Task: estimate the WC result for ordered Hf0.5Zr0.5O2 (space group No. 119).
Answer: mean atomic volume 14 Å3/atom

Q: What does SevenNet-0 (machine-learned potential) give for HfMo3N4 (space group Cmmm) (remark: doubtful: it relaxed to a cell whose proportions differ from the given one's by over 8%)?
A: The mean atomic volume is 10 Å3/atom.

Task: estimate the DFT-PBE result for Sc2LaS4Br (space group No. 123) (remark: doubtful).
Answer: mean clamped-ion dielectric constant 6.036 and isotropically averaged refractive index n(λ → ∞) 2.457

Task: estimate the DFT-PBEsol result for a 2D form of indium monosulfide (uniaxial strain εxx = +4.5%, x ∥ shortest lattice vector).
Answer: total energy per atom referenced to zero strain 10.38 meV per atom and uniaxial stress (tension positive) 2.264 N/m

Q: What does PBE+D3(BJ) give for W2Mo2S5Se3 (space group Cm) (+4.5% shear strain between [001] and [010])?
A: The average distance from each atom to its closest neighbor is 2.422 angstrom, the shortest bond length from Mo to its first coordination sphere is 2.389 angstrom and the d_max from Mo to its first coordination shell is 2.531 angstrom.

Q: What does DFT-PBEsol give for rocksalt cadmium telluride (space group No. 225)?
A: The density of states within about 0.2 eV of the Fermi energy is 0.437 states/eV per atom and the average Fermi velocity is 5.815 10⁵ m/s.

Task: estimate the DFT-PBEsol result for CsCl-type AgMg ((111) in-plane biaxial strain of +1.5%).
Answer: density of states within about 0.2 eV of the Fermi energy 0.290 states/eV per atom, average Fermi velocity 12.80 10⁵ m/s, total energy per atom referenced to zero strain 4.255 meV per atom and average in-plane stress (tensile positive) 2.482 GPa

Q: What does GFN1-xTB (tight binding) give for GaIn2P3 (space group No. 156) (+2% biaxial strain in (0001), no Poisson relaxation)?
A: The total energy per atom referenced to zero strain is 9.398 meV per atom and the average in-plane stress (tensile positive) is 2.894 GPa.